formula  space group  case  method  remark  result  experiment
ScZn  No. 221  at the lattice parameters of ZnEr  PBEsol  -  density of states N(E) averaged over approximately EF ± 0.2 eV 1.052 states/eV per atom; ⟨vF⟩ 3.395 10⁵ m/s  -
Heusler AlRu2Nb  -  under an applied pressure of 3 GPa  RPBE  -  density of states N(E) averaged over approximately EF ± 0.2 eV 0.073 states/eV per atom  -
Mo3TiC4  No. 12  -0.5% equibiaxial strain in (001)  PBEsol  -  density of states N(E) averaged over approximately EF ± 0.2 eV 0.440 states/eV per atom; elastic strain energy 1.237 meV/atom; mean in-plane normal stress in the tension-positive convention -3.604 GPa  -
Co3Ir4Ru  No. 3  +4.5% [001]/[010] shear strain  PBE  -  density of states N(E) averaged over approximately EF ± 0.2 eV 1.378 states/eV per atom; spin polarisation in the vicinity of the Fermi level -1.66 %; largest local magnetic moment (spin contribution) 1.454 μB  -
Pb5C3Ge2  P3m1  at 1.5 GPa  LDA  -  density of states N(E) averaged over approximately EF ± 0.2 eV 0.228 states/eV per atom  -
AlCuAg  No. 156  -2.4% strain applied along the [0001] axis  PBE  -  density of states N(E) averaged over approximately EF ± 0.2 eV 0.307 states/eV per atom; ⟨vF⟩ 9.035 10⁵ m/s  -
CoSnS3  R3c  no spin  rSCAN  -  density of states N(E) averaged over approximately EF ± 0.2 eV 0.538 states/eV per atom  -
NbTiSiGe  No. 25  -1% equibiaxial strain in (001)  PBE  -  density of states N(E) averaged over approximately EF ± 0.2 eV 0.539 states/eV per atom; elastic strain energy 3.298 meV/atom; mean in-plane normal stress in the tension-positive convention -3.367 GPa  -
CdI2-type FeCl2  -  -  r²SCAN+rVV10  -  density of states N(E) averaged over approximately EF ± 0.2 eV 0.696 states/eV per atom; ⟨vF⟩ 1.687 10⁵ m/s; spin polarisation in the vicinity of the Fermi level -100 %; largest local magnetic moment (spin contribution) 3.608 μB  FeCl2 (hexagonal, R-3m): ordered moment = 4.4 μB (for Fe, neutron diffraction)
WAs2  No. 139  at the lattice parameters of WSi2  PBE  -  density of states N(E) averaged over approximately EF ± 0.2 eV 0.533 states/eV per atom; ⟨vF⟩ 7.353 10⁵ m/s  -
CuAl3  P4/mmm  -  PBEsol+SOC  -  density of states N(E) averaged over approximately EF ± 0.2 eV 0.294 states/eV per atom; ⟨vF⟩ 11.03 10⁵ m/s  -
Sn5CuNi4  No. 83  -  vdW-DF  -  density of states N(E) averaged over approximately EF ± 0.2 eV 0.579 states/eV per atom  -
RhCo  Pm-3m  -  PBE  doubtful  density of states N(E) averaged over approximately EF ± 0.2 eV 1.398 states/eV per atom  -
Cr3Si  Pm-3n  at 8 GPa  optB88-vdW  -  density of states N(E) averaged over approximately EF ± 0.2 eV 0.686 states/eV per atom  -
A15 Nb3Al  Pm-3n  -  SCAN  -  density of states N(E) averaged over approximately EF ± 0.2 eV 1.363 states/eV per atom  -
NbVO4  No. 65  -1.6% equibiaxial strain in (001)  PBEsol  -  density of states N(E) averaged over approximately EF ± 0.2 eV 0.655 states/eV per atom; spin polarisation in the vicinity of the Fermi level 85.92 %; largest local magnetic moment (spin contribution) 1.528 μB; elastic strain energy 7.057 meV/atom; mean in-plane normal stress in the tension-positive convention -5.520 GPa  -
Nb  -  -  PBE+SOC  -  density of states N(E) averaged over approximately EF ± 0.2 eV 1.551 states/eV per atom; ⟨vF⟩ 5.488 10⁵ m/s  -
TaPBr  No. 187  -  PBE+D3(BJ)  doubtful  density of states N(E) averaged over approximately EF ± 0.2 eV 0.296 states/eV per atom  -
SiPdGe  No. 157  -  r2SCAN  -  density of states N(E) averaged over approximately EF ± 0.2 eV 0.373 states/eV per atom  -
PbGe7  No. 25  +3% [100]/[010] shear strain  LAK  -  density of states N(E) averaged over approximately EF ± 0.2 eV 0.020 states/eV per atom  -
NbSnPb2O6  No. 123  under an applied pressure of 10 GPa  r2SCAN  -  density of states N(E) averaged over approximately EF ± 0.2 eV 0.404 states/eV per atom  -
GeZnSSe  Amm2  -  r²SCAN+rVV10  -  density of states N(E) averaged over approximately EF ± 0.2 eV 0.280 states/eV per atom; ⟨vF⟩ 4.543 10⁵ m/s  -
AlTi2Mo  No. 225  -  PBEsol  -  density of states N(E) averaged over approximately EF ± 0.2 eV 0.718 states/eV per atom; ⟨vF⟩ 3.120 10⁵ m/s  -
ZrTaCSi  R3m  at 3 GPa  LAK  -  density of states N(E) averaged over approximately EF ± 0.2 eV 0.569 states/eV per atom; ⟨vF⟩ 4.614 10⁵ m/s  -